Simulation summary

1. ordered Mg$_{0.2}$Zn$_{0.8}$O [P3m1, trigonal]: r2SCAN gap slope with pressure 9.8 meV/GPa, calculated gap slope with log volume -1.42 eV, calculated least direct gap slope with log volume -1.42 eV, hydrostatic bulk modulus 145 GPa
2. Ti$_2$MoAu [P4/mmm, tetragonal]: r2SCAN calculated band gap 0.0 eV